DFT results

InAl4P3As2 [Cm], neutral Al-on-As antisite (site 1 of 2), 30-atom cell, from the pure elements / DFT-PBE (remark: doubtful) / E$_{form}$: 3.59 eV
(110) fcc Pt surface, film thickness 6.9 Å / RPBE+SOC / electronic DOS in a window of about ±0.2 eV centered on the Fermi energy: 1.640 states/eV per atom
NaNbO3 [R3c], (11-20) surface, 8.1 Å film / DFT (LDA) / electron affinity: 4.69 eV
(11$\bar{2}$0) CuPt-ordered InGaAs$_{2}$ surface, film thickness 6.2 Å / DFT-PBE (remark: doubtful: it includes the strain energy of another functional's geometry) / surface energy σ: 0.50 J/m2